Simulation summary

Compound, Symmetry, Method, Result
ordered Cu3Ge0.75Si0.25, P4/mmm, r²SCAN, unscreened Drude plasma energy 8.01 eV; minimum unscreened plasma energy over polarizations 7.87 eV; lowest plasmon energy 17.19 eV; plasmonic figure of merit −ε′/ε″ at 633 nm 3.2; solar absorptance α_s (opaque) 22 %; visible light transmission (VLT) through a 10 nm film 48 %
TiAsTe4, C2/m, r2SCAN+rVV10, unscreened Drude plasma energy 3.20 eV; minimum unscreened plasma energy over polarizations 2.43 eV; lowest plasmon energy 17.76 eV; solar absorptance α_s (opaque) 47 %; visible light transmission (VLT) through a 10 nm film 27 %; hyperbolic window width 0.00 eV
Fe3Ni2, Immm, r²SCAN, unscreened Drude plasma energy 6.58 eV; minimum unscreened plasma energy over polarizations 6.41 eV; lowest plasmon energy 12.07 eV; plasmonic figure of merit −ε′/ε″ at 633 nm 0.16; solar absorptance α_s (opaque) 35 %; visible light transmission (VLT) through a 10 nm film 20 %
La2PdSi3, Fmmm, r²SCAN, unscreened Drude plasma energy 2.57 eV; minimum unscreened plasma energy over polarizations 2.48 eV; lowest plasmon energy 14.05 eV; solar absorptance α_s (opaque) 52 %; visible light transmission (VLT) through a 10 nm film 28 %; hyperbolic window width 0.00 eV
Nb2WFe, P4/mmm, r²SCAN, unscreened Drude plasma energy 5.85 eV; minimum unscreened plasma energy over polarizations 5.79 eV; lowest plasmon energy 22.09 eV; solar absorptance α_s (opaque) 37 %; visible light transmission (VLT) through a 10 nm film 14 %; hyperbolic window width 0.00 eV
Mg2PdSi, R3m, r²SCAN, unscreened Drude plasma energy 6.07 eV; minimum unscreened plasma energy over polarizations 4.29 eV; lowest plasmon energy 14.72 eV; plasmonic figure of merit −ε′/ε″ at 633 nm 0.01; solar absorptance α_s (opaque) 43 %; visible light transmission (VLT) through a 10 nm film 38 %
ZrPtIn2, Cmcm, r²SCAN, unscreened Drude plasma energy 3.10 eV; minimum unscreened plasma energy over polarizations 3.01 eV; lowest plasmon energy 13.26 eV; solar absorptance α_s (opaque) 43 %; visible light transmission (VLT) through a 10 nm film 20 %; hyperbolic window width 0.00 eV
Sc2Mg3Ru, P4/mmm, r²SCAN, unscreened Drude plasma energy 4.83 eV; minimum unscreened plasma energy over polarizations 4.63 eV; lowest plasmon energy 11.96 eV; plasmonic figure of merit −ε′/ε″ at 633 nm 0.60; solar absorptance α_s (opaque) 33 %; visible light transmission (VLT) through a 10 nm film 23 %